First-principles data

| compound | case | method | remark | Ta–Ti nearest-neighbour distance [Å] |
|---|---|---|---|---|
| C54-TiSi₂(111) slab with one Ta atom substituted at the Ti site 4.7 Å below its Si-terminated surface | axes a < b < c | rev-vdW-DF2 | the clean surface is partly reconstructed | 3.17 |